With DFT-PBE, we obtain for Nb2CoAlS2 [Pm] (-1% uniaxial strain along [100]) a DOS within ~0.2 eV of EF of 0.379 states/eV per atom, a total energy per atom referenced to zero strain of 1.183 meV atom⁻¹ and a uniaxial stress (tension positive) of -2.414 GPa. With DFT-r2SCAN, we obtain for ZrTaNb2N4 [P3m1] ((0001) biaxial strain, ε = +2.4%) a DOS within ~0.2 eV of EF of 0.262 states/eV per atom, a total energy per atom referenced to zero strain of 26.60 meV atom⁻¹ and a mean in-plane stress σ∥ (positive = tensile) of 15.57 GPa. Calculations on Zr3Mo2N5 [R-3m] (under 2 GPa pressure) with WC yield a DOS within ~0.2 eV of EF of 0.488 states/eV per atom. With SCAN, we obtain for ZrTiN2 [P4/mmm] ((110) biaxial strain, ε = +1%) a DOS within ~0.2 eV of EF of 0.408 states/eV per atom and an average Fermi velocity of 7.460 10⁵ m/s.